A Ga atom (with a share of the trapped electrons; neighbours O at 1.94, 1.97 and 1.98 Å; nearest metal Zn at 2.55 Å; 1.5 Å from the defect) at an O vacancy (charge 0; the missing O was bonded to 1 Ga and 2 Zn; nearest metals Ga at 1.5 Å, Zn at 1.7 Å, Zn at 2.8 Å, In at 3.1 Å and Ga at 3.6 Å) in amorphous InGaZnO4 of low density (4.75 g/cm³) was studied in r2SCAN (remark: a learned potential made the glass), where its s-electron gain inside the atomic sphere vs. the same atom with no defect equals 0.13.